First-principles data

r²SCAN+U+rVV10 gives monoclinic IrO9V3 in #15 a compression modulus of 45 GPa.